{"formula": "lithium scandium niobium carbide Li3Sc3Nb2C4", "sg": "P-3m1", "xc": "PBEsol", "ΔHf [eV per atom]": -0.5}
{"formula": "Ca2In3", "sg": "P4/mbm", "xc": "r2SCAN", "ΔHf [eV per atom]": -0.5}
{"formula": "CoCu2Al2 intermetallic", "sg": "I4/mmm", "xc": "r2SCAN", "ΔHf [eV per atom]": -0.4}
{"formula": "Li2VIO7", "sg": "P-1", "xc": "r2SCAN+U", "ΔHf [eV per atom]": -1.6}